Calculated properties

compound, space group, case, theory, remark, result
Al₂O₃ on InGaZn₄O₇ (both amorphous), -, In atom (bonded to 6 O at 2.04 to 2.25 Å; 2.6 Å from the defect's centre; 2.0 Å into the amorphous InGaZn4O7 from the interface) at interstitial H (charge +1; 2.1 Å into the amorphous InGaZn4O7 from the interface) in a stack, r2SCAN ΔSCF on HSE06 geometries, atoms' shifts narrowly missed their lab check; one small model of the interface, EB − ⟨EB⟩ for In 3d (average taken inside the amorphous InGaZn₄O₇ without the defect) 0.19 eV
interstitial H near the interface of GeO2 on Ge(110), -, "2.4 Å into the Ge from interface 2, bonded to 2 Ge at charge +1, bonded to 1 Ge at charge -1, Fermi level at the VBM of Ge, against H2 molecules", HSE06, one site in one model; not checked against measurements, formation energy for a defect charge of +1 1.03 eV; formation energy for a defect charge of 0 1.78 eV; formation energy for a defect charge of -1 1.90 eV
rhombohedral AlLaO₃, R3̄c, interstitial Fe, r2SCAN, a lower state may be missing, "number of unpaired electrons in the +3 charge state 3; number of unpaired electrons in the +2 charge state 2; number of unpaired electrons in the +1 charge state 1; number of unpaired electrons in the 0 charge state 0.0; local magnetic moment on the Fe atom in charge state +3, within its PAW sphere 2.46 μB; local magnetic moment on the Fe atom in charge state +2, within its PAW sphere 1.82 μB"
amorphous InGaO_x (In/Ga = 1/2), -, "Ga atom (bonded to 5 O; 2.83 Å from the defect) at an O vacancy (charge 0; the missing O was bonded to 1 In and 2 Ga; nearest metals Ga at 1.2 Å, In at 2.2 Å, Ga at 2.6 Å, Ga at 2.8 Å and Ga at 3.5 Å)", r2SCAN, not checked against measurements; a learned potential made the glass; with the core hole its sign may differ, "initial-state Ga 1s core-level binding energy shift relative to the Ga average in the defect-free film -0.37 eV; initial-state contribution to the Ga 1s binding energy shift, referenced to the same atom with no defect present -0.05 eV"